Computed values

With SCAN, we obtain for Ga1 Ge1 H1 Sr1 (P3m1) a computed band gap of 0.7 eV.
Calculations on hexagonal indium nitride (P = 1.5 GPa) with PBEsol yield a bulk modulus of 142 GPa. When InN (wurtzite, P63mc) at ambient pressure is measured, the bulk modulus is 144 GPa (X-ray diffraction).
Calculations on W2GeSi3 (P4mm) with PBE yield a formation energy of -0.2 eV per atom.
With PET-OMAD-S (machine-learned potential), we obtain for Ga1 N2 Y1 (P3m1) (remark: without LO-TO splitting) a highest zone-center phonon of 623 cm⁻¹.